Simulation summary

formula	symmetry	functional	remark	heat of formation [eV per atom]
InAl5As4P2	P3m1	DFT (r2SCAN)	-	-0.60
LiIrS2	R-3m, #166	DFT (LDA)	doubtful: it includes the strain energy of another functional's geometry	-0.81
ZnLa2	Cmcm, #63	DFT (r2SCAN)	-	-0.22
Fe6Co3Si2Ge	C2/m, #12	DFT (r2SCAN)	-	-0.15
Mg3CdZn2Se6	P1, #1	vdW-DF2	-	-1.07
Sn2GeSi5	P3m1, #156	hybrid DFT (HSE06)	-	0.15
Sr2Al2Si2PN5	P1, #1	vdW-DF2	doubtful: it includes the strain energy of another functional's geometry	-1.27
Sc6ZnGeN8	P-42m	r2SCAN+D3(BJ)	-	-1.44
CaLaFe2C2	Imma, #74	DFT (LDA)	-	-0.17
MgZr2C	R-3m, #166	DFT (r2SCAN)	-	-0.60
Cs2RbK3At6	Cm	optB88-vdW	-	-1.62
Ba4SeTe3	Cmmm, #65	SevenNet-0 (machine-learned potential)	-	-1.89
TiCo2In	Fm-3m, #225	DFT (LDA)	-	-0.34
TaCuGeSi	P4/nmm	SevenNet-l3i5 (machine-learned potential)	-	-0.25
Be2TeSe	Cmmm, #65	DFT-PBEsol	-	-0.49
TlInCl4Br2	P1, #1	DFT (LDA)	doubtful: it includes the strain energy of another functional's geometry	-1.05
NbAgCo3Ni	R3m, #160	BEEF-vdW	doubtful	0.01
PtZn2Al	P4/mmm, #123	hybrid DFT (HSE06)	-	-0.51
GaSi2Ge	R3m	DFT-PBEsol	-	0.29
Y2SiS	I41/amd, #141	SCAN+rVV10	doubtful: it includes the strain energy of another functional's geometry	-1.66
RuPdInGa	Pmmm, #47	TPSS	-	-0.35
KNaSn2Cl6	R3, #146	rSCAN	doubtful: it includes the strain energy of another functional's geometry	-1.53
Mg3Hf2ZrPd6	Immm	rev-vdW-DF2	doubtful: it includes the strain energy of another functional's geometry	-0.71
Sc2HfLi	P4/mmm, #123	hybrid DFT (HSE06)	-	0.08